Computed values

Crystal & Symmetry & Case & Theory & Remark & Result \\
\hline
cubic Au4 Ga1 Hf4 In3 & P-43m & - & HSE & - & calculated energy gap 0.63 eV \\
monoclinic Ca2 N3 Sb1 & C2/c & - & HSEsol & - & minimum optical phonon frequency ω_min at the Γ point (imaginary modes negative) 130.4 cm-1 \\
hexagonal Ge1 Ru1 Si1 & P-62m & - & optB88-vdW & - & ΔE_f 0.12 eV atom⁻¹ \\
In2Al2NAs3 & P-4m2 & - & GGA-PBEsol & without LO-TO splitting & top zone-centre optical mode 415 cm-1 \\
orthorhombic Pd1 Pt1 Ta2 & Cmmm & +1.5% biaxial strain in the (001) plane & BLYP & without LO-TO splitting & top zone-centre optical mode 164 cm-1 \\
Na2PbCdCl6 & R3 & +1.5% uniaxial strain along [1-100] & PBEsol+D3 & - & average volume per atom 25.0 A^3/atom \\
trigonal Al3 As2 P1 & P3m1 & at 6 GPa & PET-OMAD-S (machine-learned potential) & - & average lattice thermal conductivity at 300 K 34.35 W m⁻¹ K⁻¹; phonon thermal conductivity perpendicular to the c-axis at 300 K 37.48 W m⁻¹ K⁻¹; κ_L along the c axis at 300 K 28.10 W m⁻¹ K⁻¹; orientation-averaged phonon thermal conductivity at 300 K for isotopically pure material 34.35 W m⁻¹ K⁻¹ \\
Co6SiGe2 & P-62m & - & HSE12 & doubtful & average volume per atom 13.0 A^3/atom \\
hexagonal Cu1 Sc1 Sn1 & P63mc & on the lattice of CuTiSn & PET-OMAD-S (machine-learned potential) & without LO-TO splitting & top zone-centre optical mode 309 cm-1 \\
Ga6N5As & P31m & - & SevenNet-0+D3(BJ) (machine-learned potential) & - & C44 41.47 GPa; VRH Poisson's ratio 0.323; empirically estimated Vickers hardness 6.832 GPa; polycrystalline P-wave velocity 5.389 km s⁻¹; shear sound speed (polycrystalline) 2.755 km s⁻¹; Debye temperature from elastic constants 390.0 K \\
tetragonal Au2 Ba1 Ga2 & I4/mmm & - & r²SCAN & - & density of states within about 0.2 eV of the Fermi energy 0.532 states/eV per atom; orientationally averaged unscreened plasma frequency 5.381 eV; basal-plane Drude plasma energy ħω_p 5.998 eV; c-axis Drude plasma frequency 3.864 eV; directionally averaged resistivity–mean free path product 12.37 10⁻¹⁶ Ω m²; in-plane ρλ product 10.09 10⁻¹⁶ Ω m² \\
orthorhombic Co1 Ni1 Ta1 & Imma & - & SevenNet-l3i5 (machine-learned potential) & - & bulk elastic modulus 241 GPa \\
orthorhombic Pt5 Ti1 & Cmmm & on the lattice of TiRu5 & DFT-LDA & - & calculated energy gap 0.00 eV \\
tetragonal Ag3 Sc2 & I4/mmm & - & PET-OMat-S (machine-learned potential) & - & minimum optical phonon frequency ω_min at the Γ point (imaginary modes negative) 85.58 cm-1 \\
L12 Ni3Ge & - & -3% biaxial strain in the (111) plane & rSCAN & - & mean carrier speed at the Fermi energy 1.635 10⁵ m/s \\
cubic Cu4 In1 Lu1 & F-43m & +1.2% biaxial strain in the (001) plane & HSE & without LO-TO splitting & top zone-centre optical mode 259 cm-1 \\
In6NP4As & R3 & +1% biaxial strain in the (0001) plane & r²SCAN & doubtful: the gap is so narrow that the bands may be crossed or inverted & calculated lowest direct bandgap 0.057 eV \\
orthorhombic Au1 Cs1 Mg1 Te2 & Cmme & -3% biaxial strain in the (010) plane & GGA-PBEsol & - & calculated lowest direct bandgap 1.980 eV \\
trigonal S5 Te3 Ti1 W3 & P3m1 & - & rVV10 & - & bulk elastic modulus 49 GPa \\
tetragonal Sn1 Zn1 Zr2 & I4/mmm & on the lattice of MgZr2Sn & r²SCAN & - & in-plane ρλ product 11.96 10⁻¹⁶ Ω m²; ρλ product along [001] 18.34 10⁻¹⁶ Ω m² \\
rhombohedral Co1 Hf2 V3 & R-3m & +1% uniaxial strain along [11-20] & HSE & - & density of states within about 0.2 eV of the Fermi energy 0.294 states/eV per atom; strain energy E_s 0.758 meV/atom; uniaxial stress (tension positive) 1.664 GPa \\
half-Heusler MgPtSb & F-43m & -1% biaxial strain in the (110) plane & HSE & - & calculated energy gap 0.00 eV \\
Zn2GeSiN4 & I-42m & - & PET-OMat-S (machine-learned potential) & - & average volume per atom 11.1 A^3/atom \\
tetragonal B2 N1 P1 & P-4m2 & +1.2% biaxial strain in the (110) plane & DFT-LDA & - & calculated energy gap 0.99 eV \\